| compound | symmetry | case | functional | result |
|---|---|---|---|---|
| GaAlP2 (gallium aluminum phosphide) | #115 | - | GFN1-xTB (tight binding) | volume 21.9 Å3/atom |
| AlB5P6 | #8 | -0.8% axial strain in the [100] direction | DFT (PBE) | lattice parameter along the a axis 5.731 angstrom; unit cell dimension b 10.04 angstrom; lattice constant c 5.765 angstrom; crystal density 2.831 g/cc; mean NN distance 1.997 angstrom; d_min(P–first shell) 1.948 angstrom |